Calculated properties

Task: estimate the MACE-MPA-0 (machine-learned potential) result for TiHfC2 (P4/mmm).
Answer: volume 11.6 Å³/atom

Task: estimate the PET-OMAD-S (machine-learned potential) result for rhombohedral VNbC2 (R-3m).
Answer: volume 9.9 Å³/atom

Q: What does GGA-PBE give for monoclinic MnCoOS (Cm) (+2% [010] uniaxial strain)?
A: The volume is 13.8 Å³/atom.

Q: What does MACE-MPA-0 (machine-learned potential) give for rhombohedral Sc2Ag5Al (R-3m)?
A: The volume is 18.5 Å³/atom.